r²SCAN+rVV10 gives C$_7$H$_{10}$CuF$_6$NS$_2$ (C2/c) a 2p-projected electron count per C site in the occupied bands of 2.6, a normalized first moment of the occupied C 2p projected density of states about the VBM of -5.04 eV, a 3p-projected electron count per S site in the occupied bands of 4.2, a normalized first moment of the occupied S 3p projected density of states about the VBM of -1.99 eV, a 2p-projected electron count per F site in the occupied bands of 5.4 and a normalized first moment of the occupied F 2p projected density of states about the VBM of -5.79 eV. DFT (r2SCAN) gives Cs$_3$KTc$_2$O$_8$ (C2/m) a 2p-projected electron count per O site in the occupied bands of 4.9 and a normalized first moment of the occupied O 2p projected density of states about the VBM of -4.82 eV.